Calculations on CoNbO4 (I41md) with r²SCAN+U yield a modulus of rigidity of 111 GPa and a Young modulus of 288 GPa.
With DFT-r2SCAN, we obtain for Nb5Se4 (I4/m) a modulus of rigidity of 54 GPa and a Young modulus of 141 GPa.
With DFT-r2SCAN, we obtain for Sc4Co2Pd5Sn4 (P-42m) a modulus of rigidity of 48 GPa and a Young modulus of 127 GPa.
Calculations on Fe5Al6Si2 (I-43m) with DFT-r2SCAN yield a modulus of rigidity of 71 GPa and a Young modulus of 182 GPa.
Calculations on CaMnNbN3 (Cc) with DFT-r2SCAN yield a modulus of rigidity of 39 GPa and a Young modulus of 105 GPa.
Calculations on Be3SiB2 (Ia-3) with DFT-r2SCAN yield a modulus of rigidity of 196 GPa and a Young modulus of 421 GPa.
With DFT-r2SCAN, we obtain for Bi<sub>2</sub>Cd<sub>5</sub>O<sub>8</sub> (I4/mmm, tetragonal) a modulus of rigidity of 54 GPa and a Young modulus of 142 GPa.
Calculations on TlGeSe (R-3m, rhombohedral) with r²SCAN+rVV10 yield a modulus of rigidity of 19 GPa and a Young modulus of 48 GPa.